[r2SCAN meta-GGA] ZnAuCa in No. 62: theoretical band gap = 0.00 eV
[r2SCAN meta-GGA] Pd₃SrSe₄ in No. 223: K0 = 84 GPa
[r2SCAN meta-GGA] PdGa in P213: mean Pd Bader volume = 17.0 Å3, mean Ga Bader volume = 12.5 Å3
[r2SCAN meta-GGA] BaPd2Ge2 in Cmcm: Pd quadrupolar coupling magnitude = 133 MHz, max. NQR freq. (Pd) = 37.6 MHz, Vzz(Ge) = 9.05 ×10²¹ V/m², η of the EFG at Ge = 0.20, Ge quadrupolar coupling magnitude = 42.9 MHz, max. NQR freq. (Ge) = 7.13 MHz
[r2SCAN meta-GGA] Al₂Ga₃Ag₆ in No. 166: imaginary part of the interband dielectric function at 0.5 eV = 104, imaginary part of the interband dielectric function at 0.75 eV = 50, imaginary part of the interband dielectric function at 1 eV = 33, imaginary part of the interband dielectric function at 1.25 eV = 23, imaginary part of the interband dielectric function at 1.5 eV = 18, imaginary part of the interband dielectric function at 2 eV = 18
[r2SCAN meta-GGA] Sc3Rh3Ga8 in Immm: 3d-projected electron count per Sc site in the occupied bands = 1.8, mean energy of the filled scandium 3d states measured from the Fermi level = -1.97 eV, 4d-projected electron count per Rh site in the occupied bands = 8.4, mean energy of the filled rhodium 4d states measured from the Fermi level = -2.75 eV, 4s-projected electron count per Ga site in the occupied bands = 1.0, mean energy of the filled gallium 4s states measured from the Fermi level = -7.07 eV
[r2SCAN meta-GGA] Ga₁₆Co₇Hf₆ in No. 225: saturation magnetic polarisation Js = 0.12 T, degree of spin polarisation at the Fermi energy = -49 %
[r2SCAN+rVV10] Ta₂CrSe₂S₄ in No. 160: Cr-3d N(EF) per eV per Cr atom = 0.065, Ta-5d N(EF) per eV per Ta atom = 1.25, Se-4p N(EF) per eV per Se atom = 0.026, S-3p N(EF) per eV per S atom = 0.17
[r2SCAN+U] Na₂NiC₂O₆ in No. 148: ab-plane hole mass = 3.5 m₀, hole effective mass along c = 10 m₀
[r2SCAN+U+rVV10] CrCl3·6H2O in R-3c: site-resolved magnetic moment (Cr) = 2.43 μ_B
[r2SCAN meta-GGA] Tb2Mo3Si4 in P21/c: real part of the dielectric constant at a wavelength of 633 nm = 6.8, imaginary dielectric function ε2(633 nm) = 20
[r2SCAN meta-GGA] Ca₃Cs₄H₁₀ in No. 139: distance between the nearest calcium and hydrogen atoms = 2.29 Å, distance between the nearest cesium and hydrogen atoms = 3.16 Å
[r2SCAN+rVV10] CaSr₂BaSe₄ in No. 10: Pugh's ductility index (B/G) = 1.58, longitudinal sound velocity = 4.35 km s⁻¹, shear sound velocity = 2.55 km s⁻¹, average sound velocity = 2.82 km s⁻¹, ΘD = 268 K, κ_min = 0.54 W/(m·K)
[r2SCAN+U] Sr2MnWO6 in P21/c: modulus of rigidity (G) = 63.8 GPa, Young's modulus (Y) = 166 GPa, transverse contraction ratio = 0.30, crystal density = 6.53 g/cm³, bulk modulus −V(∂P/∂V) = 139 GPa, universal anisotropy index A^U = 0.11; vs observed: Sr2MnWO6 (cubic, (NH4)3FeF6 type, Fm-3m): density = 6.59 g/cm³ (calculated from lattice constant)
[HSE06 hybrid DFT] RbKNbCl6 in P-31c: maximum absolute local magnetic moment on Nb (atomic-sphere integration) = 0.65 μ_B
[HSE06 hybrid DFT] RhMg₂BiO₆ in No. 146: theoretical band gap = 1.04 eV